r2SCAN+rVV10 run on P4/mmm NbRu(111) on P31c Si3N4(10-10) (remark: this method failed a lab check: work of separation) finished: W_sep = 3.71 J/m²